DFT results

compound & space group & method & remark & result \\
\hline
Mo1 Re1 Se8 Ta1 W1 & Pmm2, #25 & HSEsol+SOC & - & calculated electronic band gap 0.00 eV \\
CrNi2Sn & Pm-3m & MACE-MPA-0 (machine-learned potential) & not the ground state; without LO-TO splitting & highest Γ-point phonon frequency 256 cm^-1 \\